DFT results

formula; symmetry; theory; remark; energy of formation [eV/atom]
hexagonal Pt2Pd7; P-62m; HSE06; doubtful: it includes the strain energy of another functional's geometry; 0.0
Pd3Ag4; Immm; MS-PBEl; doubtful: it includes the strain energy of another functional's geometry; 0.0
BaLiBiTe3; P21/m; PBEsol; -; -0.9
tetragonal Ti3Au4; I4/mmm; r²SCAN; -; -0.5
monoclinic Ge2Sb3O10; C2/m; OFR2; doubtful: it includes the strain energy of another functional's geometry; -1.3
monoclinic Ta3NbV; C2/m; vdW-DF2; doubtful: it includes the strain energy of another functional's geometry; 0.1
orthorhombic InGa4P2N2Sb; Imm2; PET-OMat-S (machine-learned potential); -; -0.1
monoclinic Ba4AgGe; C2/c; r2SCAN+SOC; doubtful: it includes the strain energy of another functional's geometry; -0.3
IrNiCuAl2Ga; I4mm; r²SCAN; -; -0.5
chalcopyrite LiAlTe2; -; LDA; doubtful: it includes the strain energy of another functional's geometry; -0.7
KAgZrF6; P312; SevenNet-l3i5 (machine-learned potential); -; -3.0
Y3Sc2; R-3m; PET-OMat-S (machine-learned potential); -; 0.1